| formula | symmetry | case | functional | remark | M_tot per cell [μ_B] | largest on-site spin moment [μ_B] |
|---|---|---|---|---|---|---|
| alpha-Si3N4 | - | antimony incorporated on the silicon sublattice (site 2 of 2), site fraction 1/12 | PBEsol | - | 1 | 0.141 |
| Ge5SiN8 | I-4 | neutral vacancy on the nitrogen sublattice (next to 2 Ge and 1 Si), calculated in a cell of 28 atoms | r2SCAN | - | 1 | 0.099 |
| Ta2O5 | Cmmm | neutral vacancy on the oxygen sublattice (site 2 of 3), calculated in a cell of 28 atoms | PBEsol | doubtful: the moment doesn't fit the electron count, so bands are partly filled on this k-mesh | 1.189 | 0.257 |
| In5P3As2 | Cm | neutral P vacancy (site 1 of 2), 30-atom cell | HSE06 | doubtful | 0.500 | 0.091 |